RbTl4Cl5 (Immm) by r2SCAN+rVV10 shifted to the HSE06 gap -> refractive index at 589 nm (along a) 2.05, refractive index at 589 nm (along b) 2.06, refractive index at 589 nm (along c) 2.05
C12H9Cl4N2O2 (P-1, #2) by r2SCAN+rVV10 shifted to the HSE06 gap -> refractive index at 589 nm (at 33° from a) 1.28, refractive index at 589 nm (at 25° from b) 2.09, refractive index at 589 nm (at 51° from c) 2.26
YCuZnAs2 (P3m1, #156) by r2SCAN shifted to the HSE06 gap -> refractive index at 589 nm (across c) 4.90, refractive index at 589 nm (along c) 4.61
Dy3CuSiS7 (P6_3, #173) by r2SCAN shifted to the HSE06 gap -> refractive index at 589 nm (across c) 2.75, refractive index at 589 nm (along c) 2.65